amorphous In-Ga-Zn-O (In:Ga:Zn = 1:4:1), O atom (bonded to 3 Ga; 2.89 Å from the defect) at an O vacancy holding two H (charge +2; as one H on metal and a hydroxyl; the missing O was bonded to 2 Ga and 1 Zn; nearest metals Ga at 1.8 Å, Ga at 1.9 Å, Zn at 2.6 Å, Ga at 2.9 Å and Ga at 3.7 Å)
functional: LAK on r2SCAN geometries
remark: such values missed their lab check; a learned potential made the glass
¹⁷O quadrupole coupling C_Q (eQV_zz/h): 5.84 MHz

a-InGaO (In:Ga = 1:5), O atom (bonded to 1 In and 2 Ga; 2.79 Å from the defect) at an O vacancy (charge +2; the missing O was bonded to 1 In and 2 Ga; nearest metals Ga at 1.9 Å, In at 2.2 Å, Ga at 2.3 Å, Ga at 3.2 Å and Ga at 3.3 Å)
functional: r2SCAN meta-GGA
remark: such values missed their lab check; a learned potential made the glass
¹⁷O quadrupole coupling C_Q (eQV_zz/h): 5.97 MHz
η (EFG): 0.39

low-density amorphous structure of InGaZnO4 at 5.53 grams per cubic centimetre, O atom (bonded to 1 In and 2 Ga; 3.87 Å from the defect) at an O vacancy holding one H (charge -1; as H on metal; the missing O was bonded to 3 In and 1 Zn; nearest metals Zn at 2.1 Å, In at 2.3 Å, In at 2.5 Å, In at 2.5 Å and In at 2.8 Å)
functional: r2SCAN meta-GGA
remark: such values missed their lab check; a learned potential made the glass; it may ionize in a larger cell; metals trap two of the electrons, and in HSE06 such forms are almost never as stable as charge +1
¹⁷O quadrupole coupling C_Q (eQV_zz/h): 5.51 MHz
η (EFG): 0.28

a-InZnO (In:Zn = 1:3), O atom (bonded to 1 In and 3 Zn; 2.51 Å from the defect) at an O vacancy with one H 2.1 Å away (charge -1; as H on metal; the missing O was bonded to 2 In and 2 Zn; the metals nearest to the vacant site are Zn at 1.7 Å, In at 2.0 Å, Zn at 2.3 Å, In at 2.6 Å and Zn at 2.6 Å)
functional: LAK on r2SCAN geometries
remark: such values missed their lab check; a learned potential made the glass; it may ionize in a larger cell; metals trap two of the electrons, and in HSE06 such forms are almost never as stable as charge +1; the sign means little, as η is near 1
¹⁷O quadrupole coupling C_Q (eQV_zz/h): -2.68 MHz

a-GaZnO (Ga:Zn = 1:1), O atom (bonded to 2 Ga and 2 Zn; to 2 Ga and 1 Zn without the defect; 2.56 Å from the defect) at interstitial H (charge -1; as H on metal; nearest metals Ga at 1.5 Å, Zn at 2.8 Å, Zn at 2.9 Å, Ga at 3.1 Å and Ga at 3.2 Å)
functional: r2SCAN meta-GGA
remark: such values missed their lab check; a learned potential made the glass; usually not the lowest form at this charge
¹⁷O quadrupole coupling C_Q (eQV_zz/h): -2.28 MHz
η (EFG): 0.39

a-GaZnO (Ga:Zn = 1:2), O atom (bonded to 4 Zn at 1.90 to 1.98 Å), defect-free, quenched sample 7
functional: LAK on r2SCAN geometries
remark: such values missed their lab check; a learned potential made the glass
¹⁷O quadrupole coupling C_Q (eQV_zz/h): 1.83 MHz

amorphous In-Ga-Zn oxide (In:Ga:Zn = 1:3:2), O atom (bonded to 1 In, 2 Ga and 1 Zn; 3.58 Å from the defect) at an O vacancy (charge +2; the missing O was bonded to 3 Ga and 1 Zn; nearest metals Ga at 2.1 Å, Ga at 2.3 Å, Ga at 2.3 Å, Zn at 2.4 Å and Ga at 3.0 Å)
functional: LAK on r2SCAN geometries
remark: such values missed their lab check; a learned potential made the glass
¹⁷O quadrupole coupling C_Q (eQV_zz/h): 3.32 MHz

a-InZnO (In:Zn = 2:1), O atom (bonded to 3 In; 3.64 Å from the defect) at an O vacancy with one H 2.5 Å away (charge -1; as H on metal; the missing O was bonded to 4 In; the metals nearest to the vacant site are In at 1.6 Å, In at 1.9 Å, In at 2.4 Å, In at 2.6 Å and Zn at 3.6 Å)
functional: HSE06 on r2SCAN geometries
remark: such values missed their lab check; a learned potential made the glass; it may ionize in a larger cell; metals trap two of the electrons, and in HSE06 such forms are almost never as stable as charge +1
¹⁷O quadrupole coupling C_Q (eQV_zz/h): 5.85 MHz

amorphous In-Ga-Zn oxide (In:Ga:Zn = 1:1:4), O atom (bonded to 1 Ga and 3 Zn; 2.92 Å from the defect) at an O vacancy with one H 3.4 Å away (charge -1; as H on metal; the missing O was bonded to 1 Ga and 2 Zn; the metals nearest to the vacant site are Zn at 1.6 Å, Zn at 1.7 Å, Zn at 2.1 Å, Zn at 2.2 Å and Zn at 3.3 Å)
functional: r2SCAN meta-GGA
remark: such values missed their lab check; a learned potential made the glass; it may ionize in a larger cell; metals trap two of the electrons, and in HSE06 such forms are almost never as stable as charge +1; includes a lasting rearrangement of the glass
¹⁷O quadrupole coupling C_Q (eQV_zz/h): -2.55 MHz
η (EFG): 0.75

amorphous In-Ga-Zn oxide (In:Ga:Zn = 3:2:1), O atom (bonded to 2 In, 1 Ga and 1 Zn; 3.57 Å from the defect) at an O vacancy with two H 2.1 and 4.1 Å away (charge +2; as one H on metal and a hydroxyl; the missing O was bonded to 1 In and 2 Ga; the metals nearest to the vacant site are Ga at 2.4 Å, In at 2.5 Å, Ga at 2.6 Å, In at 3.2 Å and In at 3.3 Å)
functional: LAK on r2SCAN geometries
remark: such values missed their lab check; a learned potential made the glass
¹⁷O quadrupole coupling C_Q (eQV_zz/h): 1.28 MHz

amorphous In-Ga-Zn-O (In:Ga:Zn = 2:1:1), O atom (bonded to 2 In, 1 Ga and 1 Zn; to 3 In without the defect; 3.93 Å from the defect) at an O vacancy (charge 0; the missing O was bonded to 3 In and 1 Zn; nearest metals In at 1.8 Å, Zn at 2.1 Å, In at 2.3 Å, In at 2.3 Å and Ga at 3.3 Å)
functional: LAK on r2SCAN geometries
remark: such values missed their lab check; a learned potential made the glass
¹⁷O quadrupole coupling C_Q (eQV_zz/h): 2.45 MHz

a-InGaO (In:Ga = 1:2), O atom (bonded to 1 In and 2 Ga; 2.52 Å from the defect) at an O vacancy holding one H (charge -1; as H on metal; the missing O was bonded to 1 In and 3 Ga; nearest metals Ga at 1.4 Å, Ga at 2.0 Å, Ga at 2.3 Å, In at 3.1 Å and Ga at 3.3 Å)
functional: HSE06 on r2SCAN geometries
remark: such values missed their lab check; a learned potential made the glass; metals trap two of the electrons, and in HSE06 such forms are almost never as stable as charge +1
¹⁷O quadrupole coupling C_Q (eQV_zz/h): 5.07 MHz

amorphous Ga-Zn oxide (Ga:Zn = 5:1), O atom (bonded to 3 Ga at 1.86 to 1.93 Å), defect-free, quenched sample 3
functional: r2SCAN with semicore states
remark: such values missed their lab check; a learned potential made the glass
¹⁷O quadrupole coupling C_Q (eQV_zz/h): 5.71 MHz

amorphous In-Ga-Zn-O (In:Ga:Zn = 1:2:1), O atom (bonded to 2 In and 1 Zn at 1.97 to 2.12 Å), defect-free, quenched sample 7
functional: LAK on r2SCAN geometries
remark: such values missed their lab check; a learned potential made the glass
¹⁷O quadrupole coupling C_Q (eQV_zz/h): -3.48 MHz

a-GaZnO (Ga:Zn = 2:1), O atom (bonded to 2 Ga and 1 Zn at 1.83 to 1.98 Å), defect-free, quenched sample 3
functional: r2SCAN with semicore states
remark: such values missed their lab check; a learned potential made the glass
¹⁷O quadrupole coupling C_Q (eQV_zz/h): 5.87 MHz

a-GaZnO (Ga:Zn = 1:5), O atom (bonded to 1 Ga and 3 Zn at 1.87 to 2.09 Å), defect-free, quenched sample 6
functional: r2SCAN with semicore states
remark: such values missed their lab check; a learned potential made the glass; the sign means little, as η is near 1
¹⁷O quadrupole coupling C_Q (eQV_zz/h): -3.15 MHz

amorphous In-Ga oxide (In:Ga = 1:1), O atom (bonded to 2 In and 2 Ga at 1.94 to 2.21 Å) (the higher in coupling of 2 such), defect-free, quenched sample 8
functional: LAK on r2SCAN geometries
remark: such values missed their lab check; a learned potential made the glass
¹⁷O quadrupole coupling C_Q (eQV_zz/h): 2.67 MHz

amorphous Ga2O3, O atom (bonded to 3 Ga; 3.00 Å from the defect) at interstitial H (charge +1; as a hydroxyl; nearest metals Ga at 2.4 Å, Ga at 2.5 Å, Ga at 2.7 Å, Ga at 3.0 Å and Ga at 3.5 Å)
functional: HSE06 on r2SCAN geometries
remark: such values missed their lab check; a learned potential made the glass; includes a lasting rearrangement of the glass
¹⁷O quadrupole coupling C_Q (eQV_zz/h): 4.71 MHz

a-InZnO (In:Zn = 1:5), O atom (bonded to 4 Zn; 2.96 Å from the defect) at an O vacancy with one H 3.5 Å away (charge -1; as H on metal; the missing O was bonded to 1 In and 3 Zn; the metals nearest to the vacant site are In at 1.6 Å, Zn at 1.9 Å, Zn at 2.6 Å, Zn at 2.6 Å and Zn at 3.0 Å)
functional: r2SCAN meta-GGA
remark: such values missed their lab check; a learned potential made the glass; metals trap two of the electrons, and in HSE06 such forms are almost never as stable as charge +1; includes a lasting rearrangement of the glass
¹⁷O quadrupole coupling C_Q (eQV_zz/h): 1.33 MHz
η (EFG): 0.57

a-InZnO (In:Zn = 5:1), O atom (bonded to 3 In and 1 Zn; 3.97 Å from the defect) at an O vacancy with one H 3.7 Å away (charge -1; as H on metal; the missing O was bonded to 3 In; the metals nearest to the vacant site are In at 1.9 Å, In at 2.0 Å, In at 2.4 Å, In at 2.7 Å and Zn at 4.0 Å)
functional: HSE06 on r2SCAN geometries
remark: such values missed their lab check; a learned potential made the glass; the structure isn't a minimum in HSE06; it may ionize in a larger cell; metals trap two of the electrons, and in HSE06 such forms are almost never as stable as charge +1; the sign means little, as η is near 1
¹⁷O quadrupole coupling C_Q (eQV_zz/h): -1.88 MHz

amorphous In-Ga-Zn-O (In:Ga:Zn = 4:1:1), O atom (bonded to 3 In and 1 Zn; 3.33 Å from the defect) at an O vacancy with one H 3.5 Å away (charge -1; as H on metal; the missing O was bonded to 2 In and 1 Ga; the metals nearest to the vacant site are In at 1.7 Å, In at 1.8 Å, In at 2.1 Å, In at 3.0 Å and In at 3.6 Å)
functional: LAK on r2SCAN geometries
remark: such values missed their lab check; a learned potential made the glass; it may ionize in a larger cell; metals trap two of the electrons, and in HSE06 such forms are almost never as stable as charge +1
¹⁷O quadrupole coupling C_Q (eQV_zz/h): 2.75 MHz

amorphous In-Ga-Zn-O (In:Ga:Zn = 10:1:1), O atom (bonded to 4 In; 3.57 Å from the defect) at an O vacancy holding one H (charge +1; as H on metal; the missing O was bonded to 4 In; nearest metals In at 2.0 Å, In at 2.5 Å, In at 2.6 Å, In at 3.4 Å and In at 4.2 Å)
functional: r2SCAN meta-GGA
remark: such values missed their lab check; a learned potential made the glass
¹⁷O quadrupole coupling C_Q (eQV_zz/h): -1.86 MHz
η (EFG): 0.84

a-InGaO (In:Ga = 3:1), O atom (bonded to 3 In and 1 Ga at 1.98 to 2.26 Å), defect-free, quenched sample 6
functional: r2SCAN with semicore states
remark: such values missed their lab check; a learned potential made the glass
¹⁷O quadrupole coupling C_Q (eQV_zz/h): -2.46 MHz

a-InZnO (In:Zn = 1:2), O atom (bonded to 4 Zn; 2.83 Å from the defect) at interstitial H (charge +1; as a hydroxyl; nearest metals Zn at 2.5 Å, In at 2.6 Å, Zn at 2.6 Å, Zn at 2.6 Å and In at 3.0 Å)
functional: LAK on r2SCAN geometries
remark: such values missed their lab check; a learned potential made the glass; includes a lasting rearrangement of the glass
¹⁷O quadrupole coupling C_Q (eQV_zz/h): 1.70 MHz